First-principles data

Measurements on TiBaO3 (perovskite, P4mm) find a band gap of 3.3 eV (approximate). At the GW (G₀W₀@r2SCAN) level, orthorhombic perovskite TiBaO₃ shows a computed E_gap of 4.0 eV. According to HSE, C₁₄H₁₄N₂ (space group P-1) has a computed E_gap of 3.7 eV. At the HSE level, TlCrMoF6 (space group C2/c) shows a computed E_gap of 3.8 eV. According to HSE, LiIn2GaI4 (space group P2/m) has a computed E_gap of 1.4 eV. According to HSE, Li₄IBr₂Cl (space group Pmn2₁) has a computed E_gap of 5.9 eV. At the HSE level, K₄Ti₂(O₂)₂F₈·H₂O (space group C2/c) shows a computed E_gap of 4.7 eV. According to HSE, SnGaSr₂S₅ (space group Cmc2₁) has a computed E_gap of 0.0 eV. According to HSE, C₆H₂K₂N₂O₄ (space group Pnma) has a computed E_gap of 3.8 eV. According to HSE, C₁₂H₁₀Br₄Hg₂N₄ (space group P-1) has a computed E_gap of 2.8 eV. According to r²SCAN, Mg15In (space group P-6m2) has a computed E_gap of 0.0 eV. According to HSE, Rb₃OCl (space group Pnma) has a computed E_gap of 2.6 eV. According to HSE, AlBa₂NaP₃ (space group C2/m) has a computed E_gap of 0.8 eV. At the HSE level, MnYSe₃ (space group Pnma) shows a computed E_gap of 0.0 eV. According to HSE, Fe₄Ti₅Sb₄ (space group R3m) has a computed E_gap of 0.0 eV. At the HSE level, Al₂PbI₂Br₆ (space group C2/m) shows a computed E_gap of 4.0 eV. According to r²SCAN, RbHoS₂O₈ (space group P-3) (remark: 4f levels left out) has a computed E_gap of 6.5 eV. At the HSE level, LaBi5O9 (space group Cm) shows a computed E_gap of 2.1 eV. According to HSE, ordered Rb₂Se₀.₅S₀.₅ (space group R-3m) has a computed E_gap of 2.8 eV. According to HSE, In₂Co₂O₇ (space group I4₁/amd) has a computed E_gap of 1.9 eV. According to HSE, SrLa4Te5 (space group C2/m) has a computed E_gap of 0.0 eV. At the HSE level, CuSbOSe (space group Aem2) shows a computed E_gap of 1.4 eV. At the r²SCAN level, NpAcN₃ (space group R-3c) shows a computed E_gap of 1.2 eV. According to r2SCAN+rVV10, BiLa₆P₂S₃ (space group C2/m) has a computed E_gap of 0.0 eV. At the HSE level, SnSbS2Cl (space group P21/m) shows a computed E_gap of 1.6 eV.